Computed values

unsupported orthorhombic SnO2(001) film (α-PbO2 type, Pbcn, 10 cation layers), orientation given in the axes of a 4.7 × 5.7 × 5.2 Å cell, both faces clean by r2SCAN+rVV10 (remark: not checked against measurements) → ⟨q_Bader⟩ of cations in cation layer 1 (surface layer = 1, average of both faces) 2.47 e, ⟨q_Bader⟩ of cations in cation layer 2 (surface layer = 1, average of both faces) 2.59 e, ⟨q_Bader⟩ of cations in cation layer 3 (surface layer = 1, average of both faces) 2.59 e, ⟨q_Bader⟩ of cations in cation layer 4 (surface layer = 1, average of both faces) 2.59 e, ⟨q_Bader⟩ of cations in cation layer 5 (surface layer = 1, average of both faces) 2.59 e
a free-standing (111) film of 5 cation layers cut from cubic (Fm-3m) ZrO2, with 2 × (O replaced by 2 F) on each face per 45 Å² cell by r2SCAN+rVV10 (remark: not checked against measurements; the film left that phase as it relaxed, and what it became depends on the search) → ⟨q_Bader⟩ of cations in cation layer 1 (surface layer = 1, average of both faces) 2.70 e, ⟨q_Bader⟩ of cations in cation layer 2 (surface layer = 1, average of both faces) 2.68 e, ⟨q_Bader⟩ of cations in cation layer 3 (surface layer = 1, average of both faces) 2.68 e
freestanding Hf0.5Zr0.5O2 membrane with (101) faces and 8 cation layers, derived from the polar oIII polymorph (Pca2_1), P_s along c, interleaved Hf and Zr atomic layers, double-sided HCl adsorption, 1 per side per 37 Å² cell by r2SCAN+rVV10 (remark: not checked against measurements; it may have no barrier to the lower form; only metastable) → mean cation Bader charge Q_B in cation layer 1 from the positively polarised surface 2.62 e, mean cation Bader charge Q_B in cation layer 2 from the positively polarised surface 2.66 e, mean cation Bader charge Q_B in cation layer 3 from the positively polarised surface 2.67 e, mean cation Bader charge Q_B in cation layer 4 from the positively polarised surface 2.67 e, mean cation Bader charge Q_B in cation layer 5 from the positively polarised surface 2.67 e, mean cation Bader charge Q_B in cation layer 6 from the positively polarised surface 2.68 e
(-201) slab in vacuum with 6 cation layers cleaved from bulk θ-Al2O3 (space group C2/m), Miller indices referred to a 11.8 × 2.9 × 5.6 Å cell, 2×1 surface cell, 2 H2O adsorbed per 41 Å² cell on each surface by r2SCAN+rVV10 (remark: not checked against measurements) → ⟨q_Bader⟩ of cations in cation layer 1 (surface layer = 1, average of both faces) 2.50 e, ⟨q_Bader⟩ of cations in cation layer 2 (surface layer = 1, average of both faces) 2.50 e, ⟨q_Bader⟩ of cations in cation layer 3 (surface layer = 1, average of both faces) 2.50 e
a free-standing (101) film of 6 cation layers cut from rutile (P42/mnm) GeO2, 2×1 cell, with 6 H2O taken up on each face per 46 Å² cell by r2SCAN+rVV10 (remark: not checked against measurements) → ⟨q_Bader⟩ of cations in cation layer 1 (surface layer = 1, average of both faces) 2.59 e, ⟨q_Bader⟩ of cations in cation layer 2 (surface layer = 1, average of both faces) 2.59 e, ⟨q_Bader⟩ of cations in cation layer 3 (surface layer = 1, average of both faces) 2.59 e